DFT results

At the HSE level, orthorhombic TiLa₃O₆ in Cmc2₁ shows a computed smallest direct gap of 1.65 eV, a mass density of 5.81 g/cm³ and a formation energy with respect to competing phases of 68 meV atom⁻¹.
At the HSE level, Ho2ZnS4 in Pnma (remark: 4f levels left out) shows a computed smallest direct gap of 3.33 eV and a computed SOC-corrected band gap of 3.29 eV.
At the HSE level, BaLa2ZnO5 in I4/mcm shows a computed smallest direct gap of 4.93 eV.
According to HSE, forsterite (magnesium orthosilicate) in Pnma has a computed smallest direct gap of 6.70 eV. Measurements on it find a band gap of 8.4 eV (forsterite, single crystal).